Calculated properties

r2SCAN predicts that the (0001) surface plane of hexagonal GePtZr [P-6m2, No. 187] (remark: perhaps lowered by a distortion) has a surface energy of 1.12 J/m².